{"compound": "amorphous 1:1:4 indium-gallium-zinc oxide", "system": "O atom (bonded to 1 Ga and 2 Zn; 3.23 Å from the defect) at an O vacancy holding one H (charge -1; as H on metal; the missing O was bonded to 1 Ga and 2 Zn; nearest metals Zn at 1.4 Å, Ga at 1.8 Å, Zn at 2.0 Å, Zn at 3.4 Å and In at 3.6 Å)", "method": "HSE06 on r2SCAN geometries", "remark": "such values missed their lab check; a learned potential made the glass; it may ionize in a larger cell; metals trap two of the electrons, and in HSE06 such forms are almost never as stable as charge +1", "¹⁷O NMR quadrupolar coupling parameter C_Q [MHz]": 5.66}